crystal & case & theory & remark & bond length I-Ge (to the surface) [Å] & height above the adsorbate-free surface's top heavy atom [Å] \\
\hline
bare Ge(100), with buckled dimers (p(2×2)) & I atom (bonded to Ge of the surface; one of 2 alike) of reacted SiI4 (split into I2Si (on Ge) and 2 × I (on Ge)), coverage 0.78 per nm² & r²SCAN+rVV10 & other products may be lower & 2.59 & 1.8 \\